Computed values

HSE06 run on theta-Al2O3 (C2/m), N on O's site next to N on O's site, charge +1, spin 1/2, on the O site with 3 Al at a mean 1.79 Å and the O site with 3 Al at a mean 1.79 Å, about C2h symmetry, nucleus: N with 1 N at 1.39 Å and 3 Al at 1.99 to 2.04 Å, part of the defect and with the most spin, mean of 2 alike (remark: this charge is never the stable one) finished: l = 1 component of the spin population in the atom's PAW sphere = 0.268 electrons